layered perovskite Sr₂MoO₄, under 3 GPa; PBEsol; relative volume variation: -1.911 %